Calculated properties

When Co-for-Ni substitution at the Σ9 (221)[11̄0] STGB of CsCl-type NiAl (one impurity atom per 0.74 nm²) is calculated with RPBE (remark: not checked against measurements; the cut leaves faces that lie above the crystal's plain ones), the Rice-Wang change in the work of separation per solute atom (negative if embrittling) (solute left where the cleavage finds it) is 0.36 eV.

When a W_Sc substitutional defect at the Σ3 (112)[11̄0] symmetric tilt GB in Al₃Sc (L1_2) (one impurity atom per 1.64 nm²) is calculated with DFT (PBEsol) (remark: not checked against measurements; the cut leaves faces that lie above the crystal's plain ones), the Rice-Wang change in the work of separation per solute atom (negative if embrittling) (solute left where the cleavage finds it) is 0.92 eV.